Computed values

elementary step CH3CNCH* → CH2CNCH* + H* at the Al/Ir-terminated (110) surface of IrAl by r²SCAN+rVV10//rev-vdW-DF2 (remark: the same calculation in rev-vdW-DF2 missed its lab check) → E_a from the adsorbed reactant 1.06 eV
CaTiO3 perovskite with 2 Y on Ca sites and 1 calcium vacancy per 8 f.u., most stable configuration found, stress-free, Pm symmetry, pseudocubic setting (a ≤ b ≤ c) by PBEsol on r²SCAN+rVV10 geometries (remark: this method missed its lab check) → ion-clamped dielectric constant in the a direction 5.98, electronic dielectric constant ε_∞ along b 6.17, cc component of the high-frequency dielectric tensor ε_∞ 6.06
pair of neutral Cr and La atoms in vacuum, lowest-energy electronic state found by scalar-relativistic r²SCAN → highest occupied molecular orbital (HOMO) energy at r = 0.7 Å -2.65 eV, highest occupied molecular orbital (HOMO) energy at r = 0.8 Å -3.89 eV, highest occupied molecular orbital (HOMO) energy at r = 0.9 Å -3.02 eV, highest occupied molecular orbital (HOMO) energy at r = 1 Å -3.14 eV, highest occupied molecular orbital (HOMO) energy at r = 1.1 Å -4.17 eV, highest occupied molecular orbital (HOMO) energy at r = 1.2 Å -3.92 eV
a-InGaZnO4 (cooling rate 3 K/ps), In atom (bonded to 5 O; to 6 O without the defect; 2.96 Å from the defect) at interstitial H (charge +1; as a hydroxyl; nearest metals Ga at 2.5 Å, Ga at 2.5 Å, In at 2.7 Å, In at 2.7 Å and In at 3.0 Å) by HSE06 on r²SCAN geometries (remark: such values missed their lab check, which had only other elements; a learned potential made the glass) → ¹¹⁵In C_Q -323 MHz
amorphous Si3N4 with 4.3 NH2 and 4.3 NH per nm², etch step (*N)3Si(NH2) + H2O(g) → (*N)2Si(NH2)(OH) + *NH (H2O breaking the Si-N back bond), at the Si that starts bonded to N at 1.72, N at 1.75, N at 1.77 and N at 1.77 Å, whose 1.77 Å bond breaks, 1.16 nm² cell by r²SCAN+rVV10 (remark: one patch of a glass that a learned potential made; one site of one small amorphous model; the surface is metastable, as it has a lower form) → ΔZPE‡ (relative to the adsorbed state) -0.07 eV, change in zero-point energy from the separated reactants to the transition state 0.04 eV, vibrational zero-point correction to ΔE_ads of the unreacted molecule 0.11 eV
gas-phase reaction WO2Cl → WOCl + O by r²SCAN+rVV10//PBE0-D3(BJ) (remark: not checked against measurements) → molar enthalpy of reaction at 298 K 703.0 kJ/mol
gas-phase reaction InCl2(NHiPr) → InHCl2 + HN=CMe2 by CCSD(T)//PBE0-D3(BJ) (remark: not checked against measurements) → ΔH‡ (298 K), one step 136.3 kJ/mol
bare monoclinic ZrO2(-111), surface Zr atom (bonded to 6 O, and to Cl of the adsorbate; 1.4 Å below the adsorbate-free surface's top heavy atom; one of 2 alike) beside reacted AlCl3 (split into AlCl2 (on O and Zr) and Cl (on Zr)), coverage 0.75 per nm² by HSE06 ΔSCF on r²SCAN+rVV10 geometries (remark: its lab check passed, but had no case like this; other products may be lower; less sure for a transition metal in a compound) → XPS chemical shift of Zr 3d5/2 from the substrate component 0.02 eV
bare tungsten(110), reaction Zr(NMe2)4 → C8H23N4Zr* + H* (by C-H scission; Zr(NMe2)4 = tetrakis(dimethylamido)zirconium) at a full inhibitor layer of butanethiol (bound by BuSH → C4H9* + S* + ½ H2; 2.7 per nm²), less one molecule per cell,, cell footprint 1.48 nm² by optB88-vdW//r²SCAN+rVV10 (remark: not checked against measurements; other bonds change too) → E(adsorbed products) − E(separated reactants) -1.76 eV
wurtzite GaN with Sc on 25% of the cation sites, with the dopants confined to every second basal plane, stress-free, Ga36Sc12N48 cell by r²SCAN+rVV10 → lattice parameter a 3.263 Å, cell parameter c 5.217 Å
In-Zn-O in the amorphous phase (In:Zn at. ratio 1:2), O atom (bonded to 2 In and 2 Zn at 2.07 to 2.17 Å), pristine, quenched model 1 by r2SCAN (remark: such values missed their lab check; a learned potential made the glass) → ¹⁷O quadrupolar coupling constant C_Q 1.78 MHz, electric field gradient asymmetry parameter 0.26
gas-phase reaction ZnMe2(PH3) → ZnMe2 + PH3 by CCSD(T)//PBE0-D3(BJ) (remark: not checked against measurements; a ligand is only loosely held) → ΔH_diss(298 K) of the bond 6.7 kJ/mol
Si0.5Ge0.5(100)-(2×1), with one H on each dimer atom, O atom (in C2H5O2; bonded to C, and to Si of the surface) of reacted acetic acid (turned into C2H5O2 (with H from the slab, on Si)), coverage 0.82 per nm² by PBEsol ΔSCF on r²SCAN+rVV10 geometries (remark: not checked against measurements; one random arrangement of the alloy; other products may be lower) → O 1s core-level shift (CLS) from the line of O bound to C in gas-phase AcOH -1.80 eV
N2(a) → 2 N(a) over Mo(110) predosed with O to 10.7 atoms/nm², 1.12 nm² of surface per periodic cell by rev-vdW-DF2 (remark: the layer has a lower arrangement that the search missed; the barrier may be far too high, as the path may not begin at the reactant's lowest pose; the layer rearranges into a higher form than its reference, and a lower one may exist) → N–N distance at the transition state (breaking bond) 1.71 Å, imaginary frequency of the transition state (magnitude, rigid slab) 549 cm⁻¹, q_ads(TS), net Bader charge -1.74 e, change in forward activation energy on including zero-point energy -0.06 eV
Te-doped rutile TiO2 (1 Te replacing Ti in 16 formula units), stress-free, space group Fmm2 by HSE06 on r²SCAN+rVV10 geometries (remark: not checked against measurements; its symmetry isn't settled) → calculated energy gap 2.19 eV
regular Al-Sn bond near the interface of amorphous Al2O3 on SnO(001), 0.7 Å into the SnO from interface 1, total charge 0, reaction: Al-Sn + H2O → Al-OH + H-Sn by RPBE (remark: one path at one site in one model; an end point may not be fully relaxed; not checked against measurements) → transition-state energy, E_TS, with the bare neutral site and H2O in the gas phase as the energy zero 2.86 eV, E_FS relative to neutral site + H2O(g) 1.22 eV